Simulation summary

r2SCAN+SOC run on MgScAu [P-62m] finished: mean density of states in a window of roughly ±0.4 eV centred on EF = 0.738 states/eV per atom
r²SCAN run on CaAuAs [P63mc], neutral arsenic on the gold site, 24-atom supercell finished: calculated energy gap between occupied and unoccupied states = 0.000 eV